Computed values

V_O with added N near the a-HfO2/a-SiO2 interface, 2.7 angstroms inside the HfO2 (amorphous) from interface 1; HISS (remark: one site in one model; the same calculation in HSE06 missed its lab check); thermodynamic transition level ε(+1/-1) relative to the valence band maximum of amorphous HfO2: 2.78 eV
an O vacancy with added H near the interface of amorphous HfO2 on amorphous Al2O3, 0.9 Å into the amorphous HfO2 from interface 1; r2SCAN (remark: one site in one model; a metastable level in HSE06; the glass itself may hold the carrier; includes a wider rearrangement of the stack; the same calculation in HSE06 missed its lab check); thermodynamic transition level ε(+1/0) relative to the valence band maximum of amorphous HfO2: 4.05 eV